Simulation summary

At the transition-state theory on ωB97M(2)//PBE0-D3(BJ) level, the gas-phase reaction PH2(OEt) → PH2(OH) + C2H4 (remark: not checked against measurements) shows a log10 of the high-pressure-limit rate constant in s⁻¹ at 200 °C of -15.8, a log10 of the high-pressure-limit rate constant in s⁻¹ at 300 °C of -10.6 and a log10 of the high-pressure-limit rate constant in s⁻¹ at 400 °C of -7.0.
According to r2SCAN-D4//ωB97X-D3(BJ), gas-phase negative ion formation via e⁻ + HOF → OF + H⁻ (remark: not checked against measurements) has a thermochemical threshold at 0 K of 3.30 eV.
According to r2SCAN-D4//ωB97X-D3(BJ), the gas-phase dissociation 1-C4H8 → CH3CHCHCH2 + H (parent molecule: 1-butene) (remark: not checked against measurements) has a D_0 of 3.24 eV.
At the LAK with a full core hole on r2SCAN geometries level, an O atom (of a hydroxyl; neighbours In at 2.10 Å (which has 4 O), In at 2.26 Å (6 O); H at 0.979 Å; 0.98 Å from the defect) at interstitial H (charge +1; as a hydroxyl; nearest metals Zn at 2.5 Å, Zn at 2.6 Å, In at 2.6 Å, In at 2.6 Å and In at 2.8 Å) in a-InGaZnO (In:Ga:Zn = 5:1:6) (1 eV broadening, energy scale calibrated to ZnO's measured peak) (remark: such values missed their lab check; a learned potential made the glass) shows an O K-edge onset energy (σ = 0.25 Mb) of 532.94 eV, a centroid energy of the O K-edge absorption spectrum between 528 and 548 eV of 539.06 eV, an energy of the 1st of 2 peaks in the oxygen K-edge X-ray absorption spectrum of 537.2 eV and an O K-edge absorption peak energy (2nd of 2 peaks) of 543.2 eV.
At the rev-vdW-DF2 level, the reaction Ru(tmm)* → Ru(CH2C(CH)CH2)* + H* on Ru(10-11) (tmm: trimethylenemethane) (remark: this method missed its lab check) shows an E_TS − E_IS, with the adsorbed reactant as initial state of 0.40 eV.
At the CCSD(T)//PBE0-D3(BJ) level, the gas-phase reaction TiEt4 + H2O → TiEt3(OH) + C2H6 (remark: not checked against measurements; the barrier from the reactants' complex may be much higher) shows a one-step barrier height in enthalpy at 298 K with respect to the free reactants of 4.8 kJ/mol.
At the HSE06 on r2SCAN geometries level, a Ga atom (bonded to 4 O; 3.53 Å from the defect) at an O vacancy holding two H (charge +2; as one H on metal and a hydroxyl; the missing O was bonded to 3 Ga; nearest metals Ga at 1.6 Å, Ga at 2.0 Å, Ga at 2.3 Å, Zn at 3.1 Å and Ga at 3.2 Å) in amorphous Ga-Zn-O with Ga:Zn = 2:1 (remark: such values missed their lab check; a learned potential made the glass) shows a ⁷¹Ga C_Q of 23.5 MHz.
According to a collision-limit estimate on CCSD(T)//PBE0-D3(BJ), the gas-phase reaction CoCl2(OMe2) → CoCl2 + Me2O (remark: not checked against measurements) has a log10 of the upper limit to the high-pressure-limit rate constant (s⁻¹) at 200 °C of 6.8, a log10 of the upper limit to the high-pressure-limit rate constant (s⁻¹) at 300 °C of 8.5 and a log10 of the upper limit to the high-pressure-limit rate constant (s⁻¹) at 400 °C of 9.7.
According to ωB97X-D3(BJ), the gas-phase complex formed between MoO2I2 and H2O prior to the addition step that gives MoO(OH)2I2 (singlet) has a ΔS with respect to the free reactants at 298 K and 1 bar of -135.1 J/(mol K) and a net charge of the first reactant fragment from Hirshfeld population analysis of -0.13 e.
At the B3LYP-D4/C-PCM level, the aqueous reaction of H3PO4 with SiH(OH)2–NHSiH3 (a molecular model of silicon nitride) to cleave the Si–N linkage (3 further explicit waters, etchant at 1 mol/L, associative path) (remark: this method missed its lab check; ωB97M-V's Si-N barriers are far below those from measured etch rates) shows a free energy difference at 25 °C between the two points that fix the ωB97M-V barrier (upper minus lower) of 38.3 kJ/mol.
According to r2SCAN+rVV10, SiH4 adsorbed on aminated monoclinic HfO2(001), with 3.8 bridging NH2 and 3.8 bridging OH per nm² (coverage 0.95 per nm², intact) (remark: not checked against measurements; the surface is metastable, as it has a lower form) has an E_ad (negative values indicate attraction to the surface) of -0.34 eV.
At the transition-state theory on rev-vdW-DF2//r2SCAN+rVV10 level, the reaction RuO4 → RuO3* + O* at a full inhibitor layer of benzotriazole (bound by benzotriazole → C6H4N3* + ½ H2; 4.7 per nm²) on bare copper(111) (1.48 nm² cell, gas at 10 Pa) (remark: not checked against measurements; from a constrained structure, not a true saddle; the adsorbed precursor is ionized, so this holds only at about one per cell; the inhibitors move aside, over an unknown barrier; the rate leaves out the wait in a deeper state, so may be far too fast; the top may be a constrained point on the way into the layer; with estimated vibrations) shows a lg(k/s⁻¹) for the reaction starting from the adsorbed state, 250 °C of -4.3.
According to DFT (PBEsol), NiNbP (space group Pnma, orthorhombic) (r2SCAN structure, axes b < a < c) has a Sharvin conductance per unit area through the (001) plane of 0.213 ×10¹⁵ S/m², a Sharvin conductance per unit area through the (100) plane of 0.186 ×10¹⁵ S/m², a Sharvin conductance per unit area through the (010) plane of 0.183 ×10¹⁵ S/m², a Sharvin conductance per unit area through the (110) plane of 0.187 ×10¹⁵ S/m², a Sharvin conductance per unit area through the (101) plane of 0.207 ×10¹⁵ S/m² and a Sharvin conductance per unit area through the (011) plane of 0.191 ×10¹⁵ S/m².
According to hybrid DFT (HSE06), vacancy-compensated Ba-doped Pca2₁ Hf0.25Zr0.75O2, Ba on 6.25% of cation sites and vacancies on 3.12% of O sites (stress-free, one quasi-random Zr23Hf7Ba2O62 cell) (remark: not checked against measurements) has a lattice constant a of 5.309 Å, a b-axis lattice parameter of 5.055 Å and a cell parameter c of 5.141 Å.
At the r2SCAN+rVV10 level, an isolated Ru adatom on Ta(110) whose top layer contains In at a fraction of 1/4 (remark: the added element's arrangement is assumed) shows a shortest distance to an Ta atom at the most stable adsorption site of 2.45 Å, a z_ad − z_top(clean) at the lowest-energy site of 1.20 Å, a net Bader charge at the lowest-energy adsorption site of -0.93 e and a Hirshfeld spin moment (absolute value) of the adsorbed atom at its global-minimum adsorption site of 0.00 μB.
According to DFT (r2SCAN), rs-GaN with 8.33 cation% Mg and 8.33 cation% Hf (stress-free, one quasi-random Ga40Mg4Hf4N48 cell) (remark: the same calculation in r2SCAN+rVV10 missed its lab check) has a total energy relative to the wurtzite structure of 677.8 meV per formula unit.
At the optB88-vdW//r2SCAN+rVV10 level, the reaction [C5H13O2Si]* + Ru(tmm)(CO)3 → [C5H13O2Si]Ru(tmm)(CO)2* + CO (Ru(tmm)(CO)3 = tricarbonyl(trimethylenemethane)ruthenium) at a full inhibitor layer of trimethoxy(propyl)silane (bound by Si(nPr)(OMe)3 + H* → SiC5H13O2* + CH4O; 2.8 per nm²) on amorphous SiO2 with 4.1 OH/nm² (1.45 nm² cell) (remark: not checked against measurements; one patch of a glass that a learned potential made; the slab has a lower form) shows a reaction energy before product desorption, relative to the separated reactants of 0.90 eV.
According to rev-vdW-DF2, the reaction Ru(CH3C(O)CC(CH3)O)(acac)(CO)2* → Ru(acac)(CO)2* + CH3C(O)CC(CH3)O* on Ru/Si-terminated CsCl-type RuSi(110) (acac: acetylacetonate) (remark: this method puts whole depositions too far uphill) has a reaction energy relative to isolated adsorbed species, without coadsorbate interactions of -1.03 eV.
According to hybrid DFT (HSE06), a Ge dangling bond (backed by three Ge) near the interface of GeO2 on Ge(001) (0.9 Å into the Ge from interface 1, total charge 0, reaction: Ge• + HF → Ge-F + H) (remark: one path at one site in one model; a route with other bond changes is lower; more than one step, with one saddle converged; not checked against measurements) has an E_TS relative to neutral DB + HF(g) of 1.79 eV.
At the PBEsol on r2SCAN+rVV10 geometries level, a wurtzite-phase Al0.75Sc0.25N(0001) layer between two nickel (111) contacts held at the same potential (8 cation planes thick, ordered alloy with zigzag chains of the rarer cation, fcc Ni strained to fit the film, abrupt single-domain model) (remark: the same calculation in HSE06 missed its lab check) shows an electron barrier Φ_e at the interface with negative bound polarization charge of 1.76 eV, an E_C − E_F at the interface that the polarisation points towards of 2.04 eV, a hole SBH at the interface on the tail side of the polarization vector of 1.83 eV and a Φ_p (P pointing toward the interface) of 1.55 eV.
According to r2SCAN with semicore states, an O atom (bonded to 2 In and 2 Zn at 1.99 to 2.19 Å) in InGaZnO4 in a low-density amorphous state at 5.24 g/cm³ (defect-free, quenched sample 6) (remark: such values missed their lab check; a learned potential made the glass) has an electric quadrupole coupling constant C_Q of the O-17 nucleus of -1.44 MHz.
According to binary-encounter-Bethe (BEB) theory on Hartree-Fock orbitals with an ωB97M-V threshold, gaseous Si(NH2)3 (name: triamidosilicon) (remark: not checked against measurements) has a total ionization cross section at an incident electron energy of 8 eV of 0.254 Å², a total ionization cross section at an incident electron energy of 10 eV of 0.616 Å², a total ionization cross section at an incident electron energy of 12 eV of 1.11 Å², a total ionization cross section at an incident electron energy of 15 eV of 2.24 Å², a total ionization cross section at an incident electron energy of 20 eV of 4.37 Å² and a total ionization cross section at an incident electron energy of 30 eV of 7.64 Å².
According to one-shot HSE06 on r2SCAN+rVV10 orbitals and geometries, the 5-cation-layer free-standing (111) slab of cubic P-43m ZrO2 (at +3% biaxial strain, bare, held to its symmetry) (remark: not checked against measurements; keeps its phase only while its symmetry is held; the k-mesh can miss a band edge) has an IP of the P+ surface of 7.41 eV, an ionization energy of the negative polar surface of 7.32 eV, an E_vac − E_CBM at the positive polar face of 2.27 eV, a χ (P⁻ surface) of 2.18 eV and a computed bandgap energy (counting any surface states) of 5.14 eV.
According to ωB97M-V/SMD//B3LYP-D4, the first transition state in the aqueous cleavage of the Si-Si bond of SiH(SiH3)2-SiH3 (a cluster model of silicon) by HF with H3O⁺ (3 further explicit waters, etchant at 1 mol/L, its parts already together, associative path; at this point: Si-F forms and 4 H transfers) has a bond order (Wiberg) of the Si–Si linkage to the departing fragment of 0.97, an IAO net charge q(Si) of the central atom of 0.27 e, an IAO atomic charge on the departing Si atom of 0.40 e and a Wiberg bond order of the Si–F bond being formed of 0.20.
At the r2SCAN molecular dynamics level, the recoil ejection of SiCl from the surface of Si(111):Cl (1 Cl on each outermost Si) (kick 50° from the outward normal at a random open azimuth to the group SiCl as a whole, which has 3 Si-Si bonds to the surface and whose Si lies 2.06 Å below the highest atom, 1.15 nm² cell at 0 K, one trajectory after a recoil of 8.811 eV) shows an E_k of SiCl normal to the surface (t = 175.3 fs) of 0.73 eV, an E_k of SiCl normal to the surface (t = 210.76 fs) of 0.67 eV and an E_k of SiCl normal to the surface (t = 243.68 fs) of 0.64 eV.
At the LAK on r2SCAN geometries level, an O atom (bonded to 1 In, 1 Ga and 2 Zn; 3.08 Å from the defect) at interstitial H (charge -1; as H on metal; nearest metals Zn at 1.6 Å, In at 1.9 Å, Ga at 2.8 Å, In at 2.9 Å and In at 2.9 Å) in amorphous In-Ga-Zn oxide (In:Ga:Zn = 1:2:1) (remark: such values missed their lab check; a learned potential made the glass; usually not the lowest form at this charge) shows an electric quadrupole coupling constant C_Q of the O-17 nucleus of -2.85 MHz.
At the PBE0-D3(BJ)//ωB97X-D3(BJ) level, the gas-phase reaction e + PbI4 → PbI3⁺ + I + 2e with rearrangement of the fragment ion (remark: not checked against measurements) shows a thermochemical threshold at 0 K of 9.37 eV.
According to DFT (PBEsol), wurtzite-structure AlN containing 16.7 at.% zinc and 16.7 at.% hafnium relative to total cations ((0001) film at -3% biaxial strain, one quasi-random Al32Zn8Hf8N48 cell, single domain) (remark: not checked against measurements) has a 33 component of the piezoelectric stress tensor e of 1.45 C/m², a 31 component of the piezoelectric stress tensor e of -0.78 C/m², a 15 component of the piezoelectric stress tensor e of -0.56 C/m² and a piezoelectric modulus e31,f of a laterally clamped film of -1.36 C/m².
At the rev-vdW-DF2 level, interstitial Co inside the layer in free-standing monolayer 2H-WSe2 (remark: the same atoms are lower as another defect; such values missed their lab check) shows an ε(+/0) − E_v of 0.04 eV, a donor ionization energy (+/0) of 1.55 eV, a defect level ε(+1/0) with respect to the vacuum level of -5.27 eV, an acceptor ionization energy (0/-) of 0.77 eV, an E_c − ε(0/-) of 0.83 eV and a defect level ε(0/-1) with respect to the vacuum level of -4.54 eV.
According to scalar-relativistic r2SCAN, the isolated neutral Be–V diatomic system (lowest electronic state found) has a splitting between the two lowest-energy electron configurations found (R = 0.15 Å) of 0.82 eV, a splitting between the two lowest-energy electron configurations found (R = 0.2 Å) of 0.14 eV, a splitting between the two lowest-energy electron configurations found (R = 0.25 Å) of 0.04 eV, a splitting between the two lowest-energy electron configurations found (R = 0.3 Å) of 0.37 eV, a splitting between the two lowest-energy electron configurations found (R = 0.35 Å) of 0.94 eV and a splitting between the two lowest-energy electron configurations found (R = 1.1 Å) of 0.99 eV.
At the CCSD(T)//ωB97X-D3(BJ) level, the gas-phase ion-pair formation e⁻ + acnac → CH3C(O)CHC(CH3)NCH2⁺ + H⁻ + e⁻ (parent molecule: the neutral radical of the 4-methylamino-3-penten-2-onato ligand) (remark: not checked against measurements) shows a thermochemical threshold at 0 K of 9.33 eV.
At the PBE0-D3(BJ) level, the gas-phase reaction Ru(CO)4(py) → Ru(CO)3(py) + CO (py: pyridine) shows a Ru-C bond length to the leaving ligand in the reactant of 1.939 Å, a Σ(Wiberg-Mayer bond orders) to the leaving ligand of 0.82, a relaxed force constant of the breaking bond of 224 N/m, a q_Bader(LG), reactant (LG = leaving group) of -0.24 e and an electronic dissociation energy to frozen fragments of 184 kJ/mol.